Computed values

Task: estimate the DFT-PBEsol result for Ni2In-type Fe₂Ge.
Answer: average DOS within approximately ±0.2 eV of the Fermi level 0.964 states/eV per atom, spin polarization around the Fermi energy -38.53 % and highest spin magnetic moment among all atomic sites 2.246 μ_B

Q: What does r²SCAN+D3(BJ) give for 1T'-TaTe₂ [C2/m] (-1.5% biaxial strain in the (001) plane, other dimensions held)?
A: The average DOS within approximately ±0.2 eV of the Fermi level is 0.335 states/eV per atom, the energy relative to the unstrained structure is 4.238 meV/atom and the mean in-plane normal stress in the tension-positive convention is -1.776 GPa.